Q: What does HSE06 give for interstitial O near the amorphous-SiO₂-on-amorphous-InGaZnO₄ interface (model 2) (1.1 Å into the amorphous InGaZnO4 from interface 2, bonded to 2 In + 1 Zn at charge +2, bonded to 2 In + 1 Zn at charge -2) (remark: one site in one model; the glass itself may hold the carrier; the defect moves or rebonds away from this site; not converged with the cell's size; this method missed its lab check)?
A: The transition level above valence band of amorphous InGaZnO4 (0/-2) is 1.87 eV, the transition level below conduction band of amorphous InGaZnO4 (0/-2) is 0.75 eV, the transition level above valence band of amorphous SiO2 (0/-2) is 2.60 eV and the transition level below conduction band of amorphous SiO2 (0/-2) is 4.87 eV.

Task: estimate the r²SCAN+rVV10 result for the band of the Si-Si stretch of SiH2 bonded to Cl and Si (mixed with the motion of the slab's own bonds; one mode per cell) at the reacting site after the step SiH2Cl2(g) → SiH2Cl* + Cl* (at an adatom and the nearest rest atom (bare Si and bare Si)) on clean Si(111)-2×2 with adatoms (1.5 nm² cell) (remark: the product may have lower forms).
Answer: mean length of the stretching bonds 2.346 Å, Cartesian force constant between the bond's two atoms (along the bond) 8.9 eV/Å² and share of the named motion in the band 62 %

Q: What does r²SCAN + harmonic transition-state theory give for an N vacancy near the interface of Si3N4 on the polar faces of GaN (5.1 Å into the amorphous Si3N4 from interface 1, the Ga face, (0001), of GaN against Si3N4, total charge +1, reaction: among the atoms of the N vacancy + H2, a step that breaks Si-N, Si-N and H-H and forms H-Si, N-Si, Si-H, Si-H and Si-N) (remark: one path at one site in one model; a more direct path may be much lower; only H's modes are counted, with one too many at the saddle; no tunnelling; not checked against measurements)?
A: The kinetic isotope effect on the forward rate, hydrogen over deuterium (at 125 °C) is 1.1 and the kinetic isotope effect on the forward rate, hydrogen over deuterium (at 400 °C) is 1.1.

Q: What does r2SCAN give for an O atom (neighbours Ga at 2.03 Å (which has 4 O), In at 2.15 Å (6 O), In at 2.29 Å (5 O), In at 2.37 Å (6 O); 2.38 Å from the defect) at an O vacancy (charge +1; the missing O was bonded to 1 In, 1 Ga and 1 Zn; nearest metals Ga at 1.6 Å, Zn at 1.8 Å, In at 2.0 Å, Zn at 3.4 Å and In at 3.4 Å) in amorphous phase of InGaZnO₄ (3 K/ps quench) (remark: not checked against measurements; a learned potential made the glass; this form is never the stable one in HSE06)?
A: The isotropic ¹⁷O hyperfine coupling is -125 MHz, the principal ¹⁷O hyperfine value (smallest in size) is -105 MHz, the principal ¹⁷O hyperfine value (middle in size) is -106 MHz and the principal ¹⁷O hyperfine value (largest in size) is -164 MHz.

Q: What does harmonic transition-state theory on optB88-vdW//rev-vdW-DF2 give for the CHC(CH)O* + O* → CHC(C)O* + OH* step on the (101̄5) surface of Ru (remark: the same calculation in rev-vdW-DF2 missed its lab check on barriers)?
A: The log10 of the forward rate constant in s⁻¹ (200 °C, per site at unit coverages) is -3.2, the log10 of the forward rate constant in s⁻¹ (300 °C, per site at unit coverages) is -0.4, the log10 of the forward rate constant in s⁻¹ (400 °C, per site at unit coverages) is 1.6 and the log10 of the backward rate constant in s⁻¹ (300 °C, per site at unit coverages) is 0.9.

Q: What does PBE0-D3(BJ)//ωB97X-D3(BJ) give for the gas-phase dissociative electron attachment e⁻ + TaCl3(NMe2) → TaCl2(NMe2)⁻ + Cl (remark: not checked against measurements; a ground state's spin is unsure)?
A: The thermochemical threshold energy at 0 K is 3.86 eV.

Task: estimate the ωB97M-V/SMD//B3LYP-D4 result for the fifth transition state in the aqueous oxidation of the Ge-H bond of GeF3-H by HO2⁻ (3 further explicit waters, etchant at 1 mol/L, multistep oxidation; at this point: H-O forms, Ge-H breaks and O-O breaks) (remark: probably too high, as this functional overestimates saddles with a long O-O bond).
Answer: Ge-H Wiberg bond order (bond to the leaving group) 0.58, intrinsic atomic orbital charge on the central Ge 1.60 e and intrinsic atomic orbital charge on the leaving H -0.10 e

Q: What does CCSD(T)//ωB97X-D3(BJ) give for gaseous ScF (name: scandium monofluoride)?
A: The adiabatic ionization energy is 6.77 eV.